Computed values

Within ωB97M-V/SMD//B3LYP-D4, the aqueous reaction HF + SiF3(CH2CH2SiH3) → SiH3(CH2CH3) + SiF4 (undissociated molecules at 1 mol/L in pure water, no explicit solvent) (remark: checked against only a few measurements; the continuum hydrates HF too weakly) is found to have a ΔrG(25 °C) of -104.4 kJ mol⁻¹ and a reaction electronic energy of -99.5 kJ mol⁻¹.
The reaction Zn-O + NH3 → Zn-NH2 + H-O of one molecule with one Zn-O bond in InGaZnO4 glass (at one 1.97 Å bond picked for a low transition state, with the attacked Zn bonded to 5 O, and the leaving O to 2 Zn, 1 Ga and 1 In at angles of 91°, 104° and 148° to the bond) was studied in r2SCAN+rVV10 (remark: a learned potential made the glass; other bonds change too; the attacked bond doesn't fully break; includes a lasting rearrangement of the glass), where its ΔE_ZPE for the reaction (starting from the free gas and the empty glass) equals 0.11 eV.
Within RPBE on r2SCAN geometries, Fe migration by the vacancy mechanism in MoP [P-6m2] (on Mo's site, paired with a vacancy of Mo) is found to have a m_Fe at the TS of 1.56 μ_B.
an undercoordinated As with two Ga neighbours and one As neighbour near the Al2O3/GaAs(001) interface with an As-terminated GaAs (1.2 Å into the GaAs from interface 1, the upper As-terminated (001) face of GaAs against Al2O3, total charge 0, reaction: As• + H2O → As-OH + H) was studied in HISS (remark: one path at one site in one model; the released atom ends up bonded, not free; not checked against measurements), where its ΔEIS vs. DB⁰ + H2O(g) equals -0.43 eV, its ΔETS vs. DB⁰ + H2O(g) equals 0.62 eV and its ΔEFS vs. DB⁰ + H2O(g) equals -0.54 eV.